When the band of the rock of NH2 bonded to Hf (one mode per cell) at the reacting site after the step N-HfCl(NH2)2* + NH3 → N-Hf(NH2)3* + HCl (earlier: HfCl4 binds at N-H and loses Cl as HCl, then NH3 replaces the grafted group's Cl with NH2, releasing HCl (twice)) on β-Si3N4(0001) functionalized with NH2 at 6.0/nm² and NH at 6.0/nm² (cell covering 1.5 square nanometres) is calculated with PBEsol (remark: not checked against measurements; the product may have lower forms; less sure, as it couples to atoms that were held), the IIR per cell (E ⊥ surface) is 16 km/mol.
We ran r2SCAN+rVV10 on the band of the antisymmetric Ge-H stretch of GeH3 bonded to Ge (2 modes per cell) at the reacting site after the step GeH4(g) → GeH3* + H* (at neighbouring atoms of two dimers in one row (bare Ge and bare Ge)) on adsorbate-free Si(001)-(2x1) (cell covering 2.4 square nanometres) (remark: not checked against measurements; the product may have lower forms) and found that its IIR per cell (E ⊥ surface) is 13 km/mol.